* aqueous [Ni(NH3)4(H2O)2]²⁺, octahedral, triplet: ωB97M-V/SMD//B3LYP-D4 with no outer waters intrinsic atomic orbital (IAO) charge of the Ni atom 1.33 e, avg. IAO charge per bound NH3 0.13 e, mean IAO partial charge on the H₂O ligands 0.08 e, most positive H atomic charge (IAO) 0.427 e, electron spin population at the nickel centre 1.73
* [Ni(NO₃)(OH)(H₂O)₄] species in an aqueous medium, octahedral, triplet, ligand bound by 1 O; ligand, in any protonation state: nitrate: ωB97M-V/SMD//B3LYP-D4 with no outer waters intrinsic atomic orbital (IAO) charge of the Ni atom 1.38 e, net charge on the NO₃ ligand from IAO population analysis -0.85 e, mean IAO partial charge on the H₂O ligands 0.07 e, IAO charge on the hydroxide ligand -0.80 e, most positive H atomic charge (IAO) 0.430 e, electron spin population at the nickel centre 1.77
* aqueous [Ni(NH3)2(H2O)4]²⁺, octahedral, triplet: ωB97M-V/SMD//B3LYP-D4 with no outer waters intrinsic atomic orbital (IAO) charge of the Ni atom 1.37 e, avg. IAO charge per bound NH3 0.14 e, mean IAO partial charge on the H₂O ligands 0.09 e, most positive H atomic charge (IAO) 0.432 e, electron spin population at the nickel centre 1.75